DFT results

orthorhombic Ca2Hg in Pnma, No. 62 by r²SCAN -> plasma frequency 2.91 eV, rms band velocity at the Fermi level 3.53 ×10⁵ m/s, ρ0 × λ 22.7 ×10⁻¹⁶ Ω m², plasma frequency along the direction where it is lowest 2.18 eV, ωp,max 3.90 eV, ρ × λ (best axis) 14.2 ×10⁻¹⁶ Ω m²
Np3Te4 in I-43d by r²SCAN+rVV10 -> plasma frequency 1.26 eV, rms band velocity at the Fermi level 1.80 ×10⁵ m/s, ρ0 × λ 59.3 ×10⁻¹⁶ Ω m², degree of spin polarization of the current 100 %
tetragonal Ba2MgAg4Ge3 in P-4m2, No. 115 by r²SCAN -> plasma frequency 3.83 eV, rms band velocity at the Fermi level 5.86 ×10⁵ m/s, ρ0 × λ 21.0 ×10⁻¹⁶ Ω m², plasma frequency along the direction where it is lowest 2.87 eV, ωp,max 4.22 eV, ρ × λ (best axis) 17.6 ×10⁻¹⁶ Ω m²
hexagonal Y6NiAl2 in P-62m, No. 189 by r²SCAN -> plasma frequency 2.59 eV, rms band velocity at the Fermi level 3.13 ×10⁵ m/s, ρ0 × λ 26.2 ×10⁻¹⁶ Ω m², plasma frequency along the direction where it is lowest 1.46 eV, ωp,max 3.99 eV, ρ × λ (best axis) 11.9 ×10⁻¹⁶ Ω m²
monoclinic AgNiTiS3 in P21/m, No. 11 by r²SCAN -> plasma frequency 1.64 eV, rms band velocity at the Fermi level 2.06 ×10⁵ m/s, ρ0 × λ 42.2 ×10⁻¹⁶ Ω m², plasma frequency along the direction where it is lowest 0.96 eV, ωp,max 2.37 eV, ρ × λ (best axis) 22.5 ×10⁻¹⁶ Ω m²
orthorhombic Sr2PdZn3 in Fmmm, No. 69 by r²SCAN -> plasma frequency 4.57 eV, rms band velocity at the Fermi level 6.59 ×10⁵ m/s, ρ0 × λ 17.0 ×10⁻¹⁶ Ω m², plasma frequency along the direction where it is lowest 3.49 eV, ωp,max 5.12 eV, ρ × λ (best axis) 14.2 ×10⁻¹⁶ Ω m²
trigonal WCrAl in P3m1, No. 156 by r²SCAN -> plasma frequency 1.28 eV, rms band velocity at the Fermi level 3.26 ×10⁵ m/s, ρ0 × λ 102 ×10⁻¹⁶ Ω m², plasma frequency along the direction where it is lowest 1.01 eV, ωp,max 1.40 eV, ρ × λ (best axis) 89.5 ×10⁻¹⁶ Ω m²
monoclinic Mg7Zn5 in C2/m, No. 12 by r²SCAN -> plasma frequency 6.22 eV, rms band velocity at the Fermi level 9.74 ×10⁵ m/s, ρ0 × λ 13.1 ×10⁻¹⁶ Ω m², plasma frequency along the direction where it is lowest 5.55 eV, ωp,max 6.62 eV, ρ × λ (best axis) 11.9 ×10⁻¹⁶ Ω m²